HSE06 hybrid DFT gives a silicon vacancy close to the Si(001)/Si₄O₅N₂ interface (located in Si, interface 1 at a distance of 3.4 Å) (remark: one site in one model; a nearby site is lower; a lower state of another sort isn't counted; a broken-symmetry spin state; this method missed its lab check) an ε(+1/0) − E_VBM, Si of 0.08 eV and an ε(0/-1) − E_VBM, Si of 0.73 eV.
HISS gives an O vacancy with added Cl near the interface of HfO2/SiO2 on Si(001) (0.1 Å into the amorphous SiO2 from interface 1, the upper (001) face of Si against SiO2) (remark: one site in one model; one charge is only metastable; the passivant doesn't stay bonded at the defect; its rebonding leaves an atom further out short of a bond; its depth differs with its charge; the same calculation in HSE06 missed its lab check) an ε(0/-1) − E_VBM, Si of -1.40 eV.
HISS predicts that phosphorus on the silicon site near the SiO₂/silicon(001) interface (located in Si, interface 1 at a distance of 2.7 Å) (remark: one site in one model; one charge is only metastable; includes a wider rearrangement of the stack; the same calculation in HSE06 missed its lab check) has an ε(0/-1) − E_VBM, Si of 1.55 eV.